Simulation summary

At the r2SCAN + T-matrix level, an Ir dopant on a Si site in β-SiC (defect charge of +1) (remark: not checked against measurements; the defect's scattering is probably a little low; a weak resonance can come from the cell's size) shows a phonon frequency at the scattering resonance of 3.5 THz.